Calculated properties

According to harmonic transition-state theory on optB88-vdW//rev-vdW-DF2, the surface reaction Ta(CH3O)2* → Ta(CH3O)* + CH3O* on the N termination of ε-phase TaN(10-11) (remark: the same calculation in rev-vdW-DF2 missed its lab check on barriers) has a log10(kf/s⁻¹) at 200 °C of 4.3, a log10(kf/s⁻¹) at 300 °C of 5.9, a log10(kf/s⁻¹) at 400 °C of 7.0 and a log10 of the reverse reaction rate per site in s⁻¹ at unit coverages and 300 °C of 5.4.

According to r²SCAN+rVV10, an inhibitor layer of (dimethylamino)trimethylsilane (bound by SiMe3(NMe2) → SiC5H14N* + ½ H2) on clean (111) surface of copper (1.48 nm² supercell) (remark: this method missed its lab check on layers' densities and losses; the full layer is unfavourable at 200 °C and 100 Pa; the full layer's count is a toss-up; this layer may not form) has a reaction energy per additional molecule on increasing the coverage from 2 to 2.7 nm⁻² of 0.41 eV and a reaction energy per additional molecule on increasing the coverage from 2.7 to 3.4 nm⁻² of 1.70 eV.

At the binary-encounter-Bethe (BEB) theory on Hartree-Fock orbitals with an ωB97M-V threshold level, gaseous Bi(OMe) (name: methoxobismuth) (remark: not checked against measurements) shows a total electron-impact ionization cross section Q_ion(8 eV) of 0.0585 Å², a total electron-impact ionization cross section Q_ion(10 eV) of 0.677 Å², a total electron-impact ionization cross section Q_ion(12 eV) of 1.38 Å², a total electron-impact ionization cross section Q_ion(15 eV) of 2.57 Å², a total electron-impact ionization cross section Q_ion(20 eV) of 4.48 Å² and a total electron-impact ionization cross section Q_ion(30 eV) of 7.07 Å².

At the r²SCAN + Boltzmann transport with a constant mean free path level, Zr4CuP in P4/mcc (r²SCAN geometry) (remark: this method missed its lab check; the bands' parts of the mean Hall coefficient nearly cancel, so unequal scattering could change even its sign) shows a 295 K ordinary Hall coeff. (low field, B along a, − for electrons, + for holes) of 1.45 ×10⁻¹⁰ m³/C, a low-field ordinary Hall coefficient RH at 295 K for B ∥ c of 1.29 ×10⁻¹⁰ m³/C and an orientation-averaged normal Hall coefficient at 295 K (low field, negative for n-type conduction) of 1.40 ×10⁻¹⁰ m³/C.

According to PW6B95-D3(BJ)//ωB97X-D3(BJ), the gas-phase ligand exchange MoHCp(CO)3 + AlH3 → MoH2(CO)3 + AlH2Cp (remark: not checked against measurements) has a 298 K enthalpy of the transition structure for elementary step 1 of 2 on the singlet PES relative to infinitely separated reactants of 61.1 kJ mol⁻¹.

According to rev-vdW-DF2, CHCHC(ads) → CHC(ads) + CH(ads) on TiSi(210) (Si termination, cell axes b < c < a) (remark: this method missed its lab check) has an activation energy from the adsorbed reactant of 1.40 eV.

According to LAK on r²SCAN geometries, an O atom (bonded to 3 In and 1 Zn at 1.94 to 2.21 Å) in amorphous In-Zn-O with In:Zn = 1:1 (non-defective cell, melt-quench realization 4) (remark: such values missed their lab check; a learned potential made the glass) has a ¹⁷O C_Q of -2.29 MHz.

At the r²SCAN level, a Ga atom (with a share of the trapped electrons; neighbours O at 1.85, 1.94 and 1.97 Å; nearest metal Ga at 2.58 Å; 1.32 Å from the defect) at an O vacancy (charge 0; the missing O was bonded to 2 Ga and 1 Zn; nearest metals Ga at 1.3 Å, Ga at 1.3 Å, Zn at 3.0 Å, Zn at 3.0 Å and Zn at 3.5 Å) in amorphous In-Ga-Zn oxide (In:Ga:Zn = 1:3:6) (remark: such values missed their lab check; a learned potential made the glass; includes a lasting rearrangement of the glass; the sign means little, as η is near 1) shows a ⁷¹Ga quadrupolar coupling constant C_Q of 21.9 MHz and an electric-field-gradient (EFG) asymmetry η of 0.97.

At the PBEsol on HSE06 geometries level, the model's 17 O atoms bonded to two Hf and one Zr in the amorphous Hf0.5Zr0.5O2 in a stack of amorphous SiO2 capped with amorphous Hf0.5Zr0.5O2 (remark: atoms' shifts narrowly missed their lab check; one small model of the interface) shows an avg. initial-state O 1s CLS vs. mean BE in the a-Hf0.5Zr0.5O2 interior of -0.09 eV, an initial-state O 1s XPS shift (minimum, referenced to the average peak position inside the amorphous Hf0.5Zr0.5O2 film) of -0.41 eV and a highest initial-state O 1s CLS from the average line in the interior of the amorphous Hf0.5Zr0.5O2 of 0.42 eV.

According to r²SCAN+rVV10, Al/TiN(111) (single adatom, 1 ML NH adsorbed at next-layer N sites) (remark: an idealized termination) has a shortest adatom–N bond length at the saddle point of the hop with the lowest activation energy of 2.00 Å, an adatom height at the transition state of the easiest hop, relative to the clean surface's outermost atom of 0.38 Å, a Bader charge at the transition state for the most favourable hop of 1.11 e and a size of the adatom's Hirshfeld spin moment at the activated state of the easiest hop of 0.00 μB.

According to HSE06 on r²SCAN geometries, an O atom (bonded to 2 In and 2 Zn; 3.74 Å from the defect) at an O vacancy holding one H (charge -1; as H on metal; the missing O was bonded to 1 Ga and 2 Zn; nearest metals In at 1.6 Å, In at 1.8 Å, Zn at 1.9 Å, Zn at 3.5 Å and In at 3.6 Å) in amorphous In-Ga-Zn oxide (In:Ga:Zn = 5:1:3) (remark: such values missed their lab check; a learned potential made the glass; it may ionize in a larger cell; metals trap two of the electrons, and in HSE06 such forms are almost never as stable as charge +1) has a ¹⁷O C_Q of -1.71 MHz.

According to GGA-PBEsol, Zr-doped layered hexagonal Al0.75Sc0.25N with charge-compensating cation vacancies (Zr on 12.5%, vacancies on 4.17% of cation sites), layers held flat (zero pressure, one Al28Sc12Zr6N48 SQS) (remark: not checked against measurements) has a ΔE vs. wurtzite (B4) of 39.6 meV per formula unit.